| Formula | Space group | Method | Average volume per atom [Å³/atom] |
|---|---|---|---|
| monoclinic PdPtGeSi | Pm | PET-MAD-S 1.6 (machine-learned potential) | 15.6 |